{"compound": "AgCu2SbS4", "space_group": "I-42m", "method": "DFT-r2SCAN", "atomic volume [Å³/atom]": 20.8}
{"compound": "rutile stannic oxide", "space_group": "P4_2/mnm", "system": "N_O–F_O", "method": "DFT-HSE06", "pair binding energy for F_O^{+} + N_O^{0} -> (F_O–N_O)^{+} (energy released on pairing) [eV]": 0.14, "pair binding energy for F_O^{+} + N_O^{-} -> (F_O–N_O)^{0} (energy released on pairing) [eV]": 0.73}
{"compound": "zinc orthostannate", "space_group": "Cmmm", "system": "Sb_Sn center", "method": "DFT-HSE06", "E(+/0) - E_VBM [eV]": 2.47, "E_CBM - E(+/0) [eV]": 0.01}
{"compound": "InAlAs2", "space_group": "R3m", "system": "(11-20) surface, ending in InAlAs2 over InAlAs2", "method": "r²SCAN+rVV10", "average surface stress (fxx + fyy)/2 (positive in tension) [N/m]": 0.7}